Computed values

formula; system; method; remark; quadrupole coupling C_Q of ¹⁷O [MHz]
amorphous InGaZnO4; "O atom (bonded to 1 In, 1 Ga and 1 Zn; 1.81 Å from the defect) at interstitial H (charge -1; as a hydroxyl; nearest metals Ga at 2.6 Å, Zn at 2.6 Å, Zn at 2.7 Å, In at 3.0 Å and Ga at 3.2 Å)"; LAK on r²SCAN geometries; "such values missed their lab check; a learned potential made the glass; it may ionize in a larger cell; metals trap two of the electrons, and in HSE06 such forms are almost never as stable as charge +1; includes a lasting rearrangement of the glass"; 3.79